Calculated properties

* 2H-aluminum nitride, substitutional Ag on the Al site, charge 0, spin 1, about C1 symmetry, nucleus: N with 3 Al at 1.83 to 1.87 Å and 1 Ag at 2.12 Å, 3.49 Å from the atom with the most spin: HSE06 a_iso(¹⁴N) 5.59 MHz, nitrogen-14 anisotropic hyperfine parameter (A∥ − a)/2 6.10 MHz, ¹⁴N nuclear quadrupole coupling constant 2.47 MHz, EFG asymmetry parameter η 0.19, net spin within the atom's Voronoi cell 0.265 electrons, s-projected spin magnetization within the atom's PAW sphere 0.007 electrons
* wurtzite gallium nitride, complex of substitutional Zn on the Ga site and substitutional Mn on the Ga site, charge 0, spin 3/2, about Cs symmetry, nucleus: N with 1 Mn at 1.81 Å, 2 Ga at 1.97 Å and 1 Zn at 2.13 Å, 1.81 Å from the atom with the most spin: DD-PBE0 on HSE06 geometries a_iso(¹⁴N) -3.60 MHz, nitrogen-14 anisotropic hyperfine parameter (A∥ − a)/2 -1.95 MHz, ¹⁴N nuclear quadrupole coupling constant 1.30 MHz, net spin within the atom's Voronoi cell -0.088 electrons
* zinc-blende boron nitride, complex of a vacant B site and substitutional O on the N site, charge +1, spin 3/2, about C3v symmetry, nucleus: N with 4 B at 1.57 Å, 2.41 Å from the atom with the most spin, mean of 3 alike: DD-PBE0 on HSE06 geometries (remark: a state with opposed spins is lower; not HSE06's ground state) a_iso(¹⁴N) 2.76 MHz, nitrogen-14 anisotropic hyperfine parameter (A∥ − a)/2 1.25 MHz, ¹⁴N nuclear quadrupole coupling constant 0.43 MHz, net spin within the atom's Voronoi cell 0.057 electrons